Crystal & Symmetry & System & Functional & Result \\
\hline
lithium scandium iridium antimonide LiScIrSb & F$\bar{4}$3m & (110) surface, t$_{film}$ = 4.5 Å & r²SCAN & mean distance to the nearest neighbour 2.570 Å; distance between the film's outermost nuclei 5.260 Å; shortest distance between two atoms 2.441 Å \\
Zr3NbO & Pm-3m & - & r²SCAN & density of states within about 0.4 eV of the Fermi level 0.774 states/eV per atom \\